{"formula": "Cd5S4Se", "sg": "R3m", "case": "(11-20) face, 6.2-Å-thick slab", "xc": "PBEsol", "electron affinity [eV]": 4.1}
{"formula": "Sc4SeTeS4", "case": "two-dimensional crystal", "xc": "r2SCAN", "remark": "doubtful", "electron affinity [eV]": 4.9}
{"formula": "alpha-MgCl2", "sg": "R-3m", "case": "two-dimensional crystal, 2-layer-thick film", "xc": "PBE+D3(BJ)", "electron affinity [eV]": 2.3}
{"formula": "InGa5S6", "case": "two-dimensional crystal", "xc": "HSE06@PBE", "remark": "doubtful", "electron affinity [eV]": 3.6}
{"formula": "InGaSe2", "sg": "R3m", "case": "two-dimensional crystal, layer number N = 1", "xc": "PBE+D3", "remark": "doubtful", "electron affinity [eV]": 4.4}
{"formula": "Ga2SeS", "sg": "P63mc", "case": "two-dimensional crystal, layer number N = 1", "xc": "PBE", "remark": "doubtful", "electron affinity [eV]": 4.0}
{"formula": "ScGaS3", "sg": "P3m1", "case": "sheet, 1 layer", "xc": "HSE06", "remark": "doubtful", "electron affinity [eV]": 3.5}
{"formula": "rutile-type SiO2", "case": "(100) face, 8.4-Å-thick slab", "xc": "vdW-DF-cx", "electron affinity [eV]": 4.0, "observed": "SiO2 (phase not stated): electron affinity = 0.9 eV"}
{"formula": "Pb2SSe", "sg": "R-3m", "case": "(11-20) face, 8.6-Å-thick slab", "xc": "LDA", "electron affinity [eV]": 3.6}
{"formula": "chalcopyrite CdSnAs2", "sg": "I-42d", "case": "(110) surface, 4.3 Å film", "xc": "PBE+D3", "electron affinity [eV]": 4.0, "observed": "CdSnAs2 (I-42d): electron affinity = 4.9 eV"}
{"formula": "alpha-ZnP2", "case": "(001) face, 4.6-Å-thick slab", "xc": "PBEsol", "electron affinity [eV]": 3.6}
{"formula": "In2Te5", "case": "two-dimensional crystal", "xc": "r2SCAN+D3(BJ)", "electron affinity [eV]": 3.8}